{"formula": "Y5AgAlBi", "sg": "Fmmm", "xc": "r²SCAN", "E_form [eV/atom]": -0.5}
{"formula": "La3WO6Cl3", "sg": "P63/m, No. 176", "xc": "r²SCAN", "E_form [eV/atom]": -3.2}
{"formula": "K4LaBi3S8", "sg": "R-3m, No. 166", "xc": "r2SCAN+rVV10", "E_form [eV/atom]": -1.3}
{"formula": "Sr3Ru4Sn13", "sg": "Pm-3n", "xc": "r²SCAN", "E_form [eV/atom]": -0.3}
{"formula": "GeAs2O7", "sg": "P1, No. 1", "xc": "r2SCAN+rVV10", "E_form [eV/atom]": -1.4}
{"formula": "GaWN3", "sg": "Cmme, No. 67", "xc": "r²SCAN", "E_form [eV/atom]": -0.3}
{"formula": "KBaVO4", "sg": "Pnma, No. 62", "xc": "r²SCAN", "E_form [eV/atom]": -2.9}
{"formula": "MgCN2", "sg": "R-3m, No. 166", "xc": "r²SCAN", "E_form [eV/atom]": -0.8, "experiment": "formation enthalpy = -61 kcal/mol, or -0.661 eV/atom (298 K)"}